DFT results

Q: What does r²SCAN give for CaMg2Ga2N4 [#8] (at 300 K)?
A: The lattice component of thermal conductivity (κl) is 9.9 W/m-K, the isotopically pure lattice thermal conductivity is 10 W/m-K, the lattice thermal conductivity at a grain size of 100 nm is 6.4 W/m-K, the lattice contribution to the thermal diffusivity is 4.0 mm²/s, the heat capacity at constant volume (Cv) is 2.51 MJ/(m³ K) and the anharmonic linewidth/frequency (heat-capacity-weighted, %) is 1.3.